Calculated properties

The (11-20) face of Ga₄BAs₄Sb in R3m, #160 (3.9 Å thick) was studied in hybrid DFT (HSE06), where its calculated smallest direct gap equals 2.256 eV. Within DFT (r2SCAN), the (0001) face of CsMo₃S₃ in P6₃/m, #176 (6.6 Å thick) is found to have a specific surface energy of 0.9 J m-2. Within DFT (r2SCAN), Cd₃Se₂Te in I-4m2, #119 is found to have a C44 of 20.90 GPa, a VRH Poisson's ratio of 0.361, a polycrystalline P-wave velocity of 3.478 km s⁻¹, a shear sound speed (polycrystalline) of 1.624 km s⁻¹ and a ΘD (elastic) of 173.4 K. Within DFT (r2SCAN), Hg substituting for Cu (site 2 of 2) in Cu2I3 in Cc (1 in 12) is found to have a ΔE_sub of -0.3 eV. A sheet of NiI₃ in R-3, #148 (1-layer-thick film) was studied in SevenNet-0 (machine-learned potential) (remark: doubtful: it includes the strain energy of another functional's geometry), where its formation energy per atom equals -0.3 eV per atom. Within DFT-PBEsol, the (110) surface of ZrTi4Fe5 in P4/mmm (6.3 Å film) is found to have a total magnetic moment per atom of 0.2 μB/atom. Cr₄BC in I422, #97 was studied in DFT-PBEsol, where its density of states N(E) averaged over approximately EF ± 0.4 eV equals 0.839 states/eV per atom and its excess enthalpy over a mechanical mixture of I4/mcm Cr₂B and I4/mcm Cr₂C equals 0.903 meV atom⁻¹. The (100) face of Sr₅S₄Se in C2/m, #12 (6.1 Å thick) was studied in MACE-MPA-0 (machine-learned potential), where its specific surface energy equals 1.1 J m-2.